Computed values

[HSE] Zr5Rh2Pt [Fmmm], Fe substituting for Rh, 1 in 8: density of electronic states g(E) within roughly 0.4 eV on either side of the Fermi level = 0.761 states/eV per atom
[rVV10] V2Pt3S3Se7 [Cm]: density of electronic states g(E) within roughly 0.4 eV on either side of the Fermi level = 0.443 states/eV per atom, spin polarization near the Fermi level = 46.90 %, max. atomic spin moment m_s = 1.058 Bohr magnetons
[OFR2] D022 TaAl3, Pb substituting for Al (Pb_Al) (site 1 of 2), 1 in every 27 substituted: density of electronic states g(E) within roughly 0.4 eV on either side of the Fermi level = 0.215 states/eV per atom
[r²SCAN] Hf2VPtN [P4/mmm], neutral missing Pt atom (Va_Pt), 30 atoms/cell (remark: doubtful: two programs disagree under PBEsol): density of electronic states g(E) within roughly 0.4 eV on either side of the Fermi level = 0.475 states/eV per atom, max. atomic spin moment m_s = 1.293 Bohr magnetons
[HISS] Mg4IrPtAl2 [P-6m2]: density of electronic states g(E) within roughly 0.4 eV on either side of the Fermi level = 0.387 states/eV per atom
[optPBE-vdW] Ti3Mo3Al2 [R32]: density of electronic states g(E) within roughly 0.4 eV on either side of the Fermi level = 1.111 states/eV per atom
[GGA-PBEsol] FeNiZn2 [P4mm], neutral antisite Ni on the Zn sublattice (Ni_Zn) (next to 4 Fe and 8 Zn), 32 atoms/cell: density of electronic states g(E) within roughly 0.4 eV on either side of the Fermi level = 0.611 states/eV per atom, spin polarization near the Fermi level = -20.16 %, total magnetic moment per cell = 20.89 Bohr magnetons, max. atomic spin moment m_s = 2.360 Bohr magnetons
[r²SCAN] TaNi6Cu5 [P2/m], neutral antisite Cu on the Ni sublattice (Cu_Ni) (next to 7 Cu, 4 Ni and 1 Ta), 24 atoms/cell: density of electronic states g(E) within roughly 0.4 eV on either side of the Fermi level = 0.541 states/eV per atom
[rVV10] PdNi5Se8 [I-4m2]: density of electronic states g(E) within roughly 0.4 eV on either side of the Fermi level = 0.607 states/eV per atom
[MS-PBEl] Fe6AlSi5 [Immm]: density of electronic states g(E) within roughly 0.4 eV on either side of the Fermi level = 0.193 states/eV per atom
[MS0] PdAl [P213], V substituting for Pd, 6.25% V: density of electronic states g(E) within roughly 0.4 eV on either side of the Fermi level = 0.246 states/eV per atom, spin polarization near the Fermi level = 7.56 %, total magnetic moment per cell = 2.941 Bohr magnetons, max. atomic spin moment m_s = 2.251 Bohr magnetons
[WC] Pt2Pd5Al [Pbam]: density of electronic states g(E) within roughly 0.4 eV on either side of the Fermi level = 1.057 states/eV per atom
[DFT-LDA] Mg3AuZn8 [R3m]: density of electronic states g(E) within roughly 0.4 eV on either side of the Fermi level = 0.253 states/eV per atom
[r2SCAN+rVV10] Y3RuGa3Ge2 [P31m], neutral missing Y atom (v_Y), 27 atoms/cell: density of electronic states g(E) within roughly 0.4 eV on either side of the Fermi level = 0.390 states/eV per atom
[AM05] Mg6Si2N [Fm-3m], Sn substituting for Mg (Sn_Mg), 1 in every 48 substituted: density of electronic states g(E) within roughly 0.4 eV on either side of the Fermi level = 0.313 states/eV per atom
[HSE] FePt3Ni2 [Cmmm], neutral Ni vacancy (site 2 of 3), 36-atom cell (remark: doubtful: the cells may be in different spin or electronic states, so their differences needn't come from the stated change): density of electronic states g(E) within roughly 0.4 eV on either side of the Fermi level = 0.315 states/eV per atom, spin polarization near the Fermi level = -30.38 %, total magnetic moment per cell = 41.04 Bohr magnetons, max. atomic spin moment m_s = 3.686 Bohr magnetons